[HSE] Sc2GeSe4 [C2/m]: crystal density = 4.620 g cm⁻³, mean nearest-neighbour distance = 2.689 angstrom, cell parameter a = 14.61 angstrom, b lattice parameter = 3.884 angstrom, unit-cell parameter c = 6.729 angstrom, ∠(a, c) of the conventional cell = 115.7 deg
[r²SCAN] LiCo2SbSe4 [I-42m]: crystal density = 5.253 g cm⁻³, mean nearest-neighbour distance = 2.363 angstrom, cell parameter a = 5.461 angstrom, unit-cell parameter c = 11.92 angstrom, ⟨d⟩ from the Co site to its 4 NNs = 2.274 angstrom
[r²SCAN] cubic intermetallic IrSn₂ [Fm3̄m, no. 225], -1.5% equibiaxial strain in (110): crystal density = 11.15 g cm⁻³, mean nearest-neighbour distance = 2.733 angstrom, d_min(Ir–first shell) = 2.733 angstrom, distance from iridium to the furthest atom in its first coordination sphere = 2.766 angstrom, perpendicular strain ε_⊥ along the (110) normal = 1.820 %
[rVV10] C13H17I2N5O2Pt [P-1]: crystal density = 2.497 g cm⁻³, mean nearest-neighbour distance = 1.219 angstrom, cell parameter a = 7.182 angstrom, b lattice parameter = 11.97 angstrom, unit-cell parameter c = 11.97 angstrom, d_avg (I site to first-shell neighbours) = 2.760 angstrom
[r²SCAN] trigonal iron aluminum silicide (Fe₉Al₂Si) [P3̄m1, no. 164]: crystal density = 6.803 g cm⁻³, mean nearest-neighbour distance = 2.545 angstrom, cell parameter a = 5.124 angstrom, unit-cell parameter c = 6.275 angstrom, ⟨d⟩ from the Si site to its 12 NNs = 2.551 angstrom
[GGA-PBEsol] rhombohedral intermetallic Nb₆Re₇ [R3̄m, no. 166]: crystal density = 14.45 g cm⁻³, mean nearest-neighbour distance = 2.664 angstrom, cell parameter a = 5.161 angstrom, unit-cell parameter c = 27.80 angstrom, d_avg (Re site to first-shell neighbours) = 2.782 angstrom
[r²SCAN] MoRuAl [P-6m2]: crystal density = 8.511 g cm⁻³, mean nearest-neighbour distance = 2.567 angstrom, cell parameter a = 4.251 angstrom, unit-cell parameter c = 2.792 angstrom, ⟨d⟩ from the Al site to its 3 NNs = 2.454 angstrom
[HSE06+D3] carbon dioxide-III: crystal density = 1.607 g cm⁻³, mean nearest-neighbour distance = 1.162 angstrom, unit-cell parameter c = 6.561 angstrom, minimum distance from C to any other atom = 1.162 angstrom [expt.: CO2 (cubic, Pa-3): density = 1.56 g/cm³ (194 K)]
[r²SCAN+D3(BJ)] Ta2Te9 [C2/c]: crystal density = 7.017 g cm⁻³, mean nearest-neighbour distance = 2.773 angstrom, cell parameter a = 11.60 angstrom, b lattice parameter = 13.82 angstrom, unit-cell parameter c = 8.953 angstrom, ∠(a, c) of the conventional cell = 95.25 deg
[GGA-PBEsol] tetragonal neodymium cobalt oxide (Nd₂CoO₄) [I4/mmm, no. 139]: crystal density = 7.794 g cm⁻³, mean nearest-neighbour distance = 2.119 angstrom, cell parameter a = 3.820 angstrom, ⟨d⟩ from the Co site to its 4 NNs = 1.910 angstrom
[r²SCAN+D3(BJ)] trigonal AlGeS₃ [P3̄1m, no. 162]: crystal density = 3.245 g cm⁻³, mean nearest-neighbour distance = 2.271 angstrom, cell parameter a = 6.021 angstrom, unit-cell parameter c = 6.384 angstrom, ⟨d⟩ from the Al site to its 6 NNs = 2.457 angstrom
[r²SCAN] hexagonal hafnium zirconium tungsten nitride (Hf₂ZrW₃N₆) [P6̄2m, no. 189]: crystal density = 13.60 g cm⁻³, mean nearest-neighbour distance = 2.200 angstrom, cell parameter a = 5.090 angstrom, unit-cell parameter c = 5.898 angstrom, ⟨d⟩ from the W site to its 6 NNs = 2.155 angstrom
[GGA-PBEsol] Cu4Ga4SeSTe6 [Pm]: crystal density = 6.917 g cm⁻³, mean nearest-neighbour distance = 2.575 angstrom, cell parameter a = 6.980 angstrom, b lattice parameter = 3.830 angstrom, unit-cell parameter c = 12.77 angstrom, ∠(a, c) of the conventional cell = 97.56 deg
[GGA-PBEsol] orthorhombic intermetallic Fe₅CoNi₆ [Cmmm, no. 65]: crystal density = 8.911 g cm⁻³, mean nearest-neighbour distance = 2.453 angstrom, cell parameter a = 3.480 angstrom, b lattice parameter = 10.46 angstrom, unit-cell parameter c = 7.069 angstrom, ⟨d⟩ from the Co site to its 12 NNs = 2.462 angstrom
[r²SCAN] Sc4InSeS2 [P2/m]: crystal density = 4.532 g cm⁻³, mean nearest-neighbour distance = 2.658 angstrom, cell parameter a = 6.701 angstrom, b lattice parameter = 3.705 angstrom, unit-cell parameter c = 6.799 angstrom, ∠(a, c) of the conventional cell = 108.1 deg
[r²SCAN] trigonal intermetallic PdCuIn₂Bi₄ [P3m1, no. 156]: crystal density = 9.615 g cm⁻³, mean nearest-neighbour distance = 2.877 angstrom, cell parameter a = 4.499 angstrom, unit-cell parameter c = 12.17 angstrom, ⟨d⟩ from the Pd site to its 8 NNs = 2.863 angstrom